Calculated properties

| Compound | Symmetry | System | Functional | Remark | Result |
|---|---|---|---|---|---|
| amorphous indium gallium zinc oxide with an atomic ratio of In:Ga:Zn = 2:1:3 | - | O atom (bonded to 2 In and 1 Ga at 1.83 to 2.13 Å), melt-quench model no. 3, without defects | LAK on r2SCAN geometries | such values missed their lab check; a learned potential made the glass | ¹⁷O C_Q 5.12 MHz |
| amorphous indium gallium zinc oxide with an atomic ratio of In:Ga:Zn = 2:1:2 | - | In atom (bonded to 6 O at 2.12 to 2.35 Å), melt-quench model no. 6, without defects | LAK on r2SCAN geometries | such values missed their lab check, which had only other elements; a learned potential made the glass | ¹¹⁵In quadrupole coupling C_Q (eQV_zz/h) 93 MHz |
| N on the O site near the interface of SiO<sub>2</sub> on Si<sub>3</sub>N<sub>4</sub> | - | at a depth of 0.3 Å in amorphous Si<sub>3</sub>N<sub>4</sub> from interface 2, 2-fold coordinated by Si | HSE | one site in one model | spin-only total magnetic moment of the supercell, charge state +1 0.00 μB; nearest-neighbor distance of the N atom, to N, charge state +1 1.533 angstrom; IAO-based partial atomic charge on N at total charge +1 -0.74 e |
| GaAs (gallium monoarsenide) | F-43m, cubic | Ge-on-Ga substitution at the As-core perfect 60° dislocation, Burgers vector 1/2⟨110⟩, line along ⟨110⟩, glide plane (111), core structure: glide set, with a 5/7 ring and a single period, one defect per 16.0 Å of line | HSE06 on r2SCAN geometries | not checked against measurements | most stable charge state at the dislocation core with the Fermi level at mid-gap 1 e; thermodynamically stable defect charge state in bulk, midgap Fermi level 1 e |
| Si<sub>3</sub>N<sub>4</sub> (amorphous, surface NH<sub>2</sub>: 4.3 nm⁻², surface NH: 4.3 nm⁻²) | - | etch step (*N)2Si(OH)2 + H2O(g) → (*N)Si(OH)3 + *NH (H2O breaking the Si-N back bond, with a neighbouring group of the surface as the proton's relay; once the site has reacted with 1 H2O), Si site with initial bond lengths Si-O 1.65, 1.66 Å and Si-N 1.74, 1.74 Å, breaking the 1.74 Å bond, 1.16 nm² cell | transition-state theory on RPBE//r2SCAN+rVV10 | r2SCAN+rVV10 missed its lab check on barriers; its edge-sharing tetrahedra may be unusually reactive; one patch of a glass that a learned potential made; one site of one small amorphous model; the surface is metastable, as it has a lower form; this method's largest rise lies between other states | log10 of the rate of passage through the TS in s⁻¹ per free site from the gas-phase reactant at 1 Torr and 25 °C -12.3; log10 of the rate of passage through the TS in s⁻¹ per free site from the gas-phase reactant at 1 Torr and 250 °C -5.8; log10 of the rate of passage through the TS in s⁻¹ per free site from the gas-phase reactant at 1 Torr and 600 °C -2.3; common logarithm of the rate coefficient in s⁻¹ for crossing the barrier from the adsorbed state at 25 °C -3.6 |
| bare Ni(111) | - | ordered monolayer of the carboxylic acid C5H10O2 (R-COOH → RCOO* + ½ H2, R = butyl), 5.5 molecules per nm², 2 per cell | BEEF-vdW on rev-vdW-DF2 geometries | not checked against measurements; uncertain by about 0.2 μB | change in slab spin moment due to the molecular overlayer (ferromagnetic state) 0.2 μB per molecule |
| cleavage of the Si–N bond in the silicon nitride model cluster Si(NHSiH<sub>3</sub>)F<sub>2</sub>-NHSiH<sub>3</sub> by aqueous HF<sub>2</sub>⁻ in the presence of NH<sub>4</sub>⁺ | - | explicit solvation by 3 extra waters, 1 molar etchant in preassociated form, associative channel, distinct from the lowest channel identified | LC-ωPBE-D3(BJ)/SMD//B3LYP-D4 | this method missed its lab check; ωB97M-V's Si-N barriers are far below those from measured etch rates | maximum Gibbs energy rise from the reactants or any minimum to a later transition state at 25 °C 37.8 kJ mol⁻¹ |
| a 6-atom Zn cluster on bare Si(100), with buckled dimers (p(2×2)) | - | unreacted with the surface | GGA-PBEsol | the same calculation in r2SCAN+rVV10 missed its lab check | ΔE(upright or heaped − flat-lying) 1.38 eV |
| substitutional Pd at the Ni site 4.2 Å below the Al/Ni-terminated NiAl(110) surface | - | - | rev-vdW-DF2 | - | height of Pd relative to the top atomic plane of the clean surface -4.13 angstrom; Pd displacement from the ideal lattice site 0.03 angstrom; nearest-neighbor Pd–Al distance 2.55 angstrom; nearest-neighbor Pd–Ni distance 2.86 angstrom; Bader charge of the palladium atom -2.08 e; greatest distance moved by a host atom 0.10 angstrom |
| HfO<sub>2</sub> (hafnium(IV) oxide) | Pca2<sub>1</sub>, orthorhombic | Sc-vacancy pair (Sc<sub>Hf</sub>–Vac<sub>O</sub>), ground-state structure at each charge state q | DD-r2SCAN | not checked against measurements | lowest principal elastic dipole moment at charge +1 and E<sub>F</sub> = E<sub>v</sub> (positive sign: defect expands the lattice) -5.7 eV; intermediate principal value of the elastic dipole tensor (positive = expansive) for charge state +1, Fermi level at the VBM 2.2 eV; highest principal component of the elastic dipole tensor, P<sub>max</sub> (charge state +1, Fermi level at the valence band maximum, positive for expansion of the host) 4.6 eV |
| Al(CH<sub>3</sub>)F* → AlF* + CH<sub>3</sub>* step on Al-terminated D0₂₃ ZrAl<sub>3</sub>(110) | - | - | harmonic transition-state theory on rev-vdW-DF2 | this method missed its lab check on barriers | log10(k<sub>f</sub>/s⁻¹) at 200 °C 7.1; log10(k<sub>f</sub>/s⁻¹) at 300 °C 8.0; log10(k<sub>f</sub>/s⁻¹) at 400 °C 8.7; log10 of the backward rate constant in site⁻¹ s⁻¹ at 300 °C and unit coverages 12.6 |
| substitutional H on an O site in amorphous indium silicon oxide (In/Si = 5/1) | - | averaged over sites, Fermi level at E<sub>C</sub>, chemical potentials from ½O<sub>2</sub> and ½H<sub>2</sub> | DD-PBE0 | a learned potential made the glass; not checked against measurements; some of its traps are shallow in r2SCAN, and may ionise in a larger cell; at some sites another trap is over 1 eV lower | E<sub>form</sub>, charge state -1 4.56 eV |
| beta-gallium sesquioxide | - | Be-Li pair (Be<sub>Ga</sub>–Li<sub>Ga</sub>), charge 0, spin 1/2, on the Ga site with 4 O at a mean 1.84 Å and the Ga site with 4 O at a mean 1.84 Å, about C1 symmetry, nucleus: O with 1 Be at 1.65 Å and 2 Ga at 1.86 to 2.06 Å, 2.32 Å from the atom with the most spin | DD-PBE0 on HSE06 geometries | - | isotropic ¹⁷O hyperfine constant A<sub>iso</sub> -68.4 MHz; anisotropic part b of the ¹⁷O hyperfine interaction (A∥ = a<sub>iso</sub> + 2b) -52.6 MHz; ¹⁷O NQCC 1.49 MHz; Voronoi spin population of the atom 0.310 electrons |
| zinc blende ZnS | - | substitutional K on the Zn site | r2SCAN with HSE06 band edges | this method missed its lab check | most positive stable charge 1 e; lowest stable defect charge state -1 e |
| A-type lanthanum sesquioxide | - | F at the O position (F<sub>O</sub>), O site, CN = 6 (La), d<sub>avg</sub> = 2.73 Å, M = 1 μB (q = 0), 0 μB (q = -1), metastable at q = -1 | HISS | from an extrapolated curve; such barriers missed their lab check, and real ones can be far lower | Marcus electron-capture barrier, q = 0 0.10 eV |
| interstitial O in non-crystalline Ga-Zn oxide of metal ratio Ga:Zn = 1:5 | - | site average | HSE | a learned potential made the glass; not checked against measurements; it may sooner change its charge at most sites; a lower hop is often missed | lowest single-hop barrier (charge 0, the O-O bond passes to another pair of O) 1.51 eV |